NbAsP, film, in (100) orientation,, ≈8-Å-thick layer with the outermost As substituted by Si, indices in the ordered crystal's lattice basis by DFT-LDA → electronic DOS in a window of about ±0.2 eV centered on the Fermi energy 0.455 states/eV per atom
Ag₂CuSn in Pmn2₁, (100) facet, 9.2 Å thick film by DFT-LDA → electronic DOS in a window of about ±0.2 eV centered on the Fermi energy 0.261 states/eV per atom